DFT results

Task: estimate the r2SCAN+rVV10 result for the reaction Ga-N-H* + AlMe3 → Ga-N-AlMe2* + CH4 (next cycle's ligand exchange; following N-H* + GaMe3 → N-GaMe2* + CH4 and then N-GaMe2* + NH3 → N-GaMe(NH2)* + CH4 and then N-GaMe(NH2)* + NH3 → N-Ga(NH2)2* + CH4; the grafted Ga is bonded to one N and one NH2 of the surface) on β-Si3N4(0001) with respective NH2 and NH surface densities of 6.0 and 6.0 nm⁻² (cell area 1.50 nm²).
Answer: vacuum-aligned highest occupied eigenvalue of the slab in the final state without any gas-phase product -4.62 eV, post-reaction slab LUMO (vs. vacuum, any volatile product removed) -0.94 eV and change in outward dipole moment per cell from the pre-reaction to the post-reaction surface (any gaseous product removed) -0.11 e Å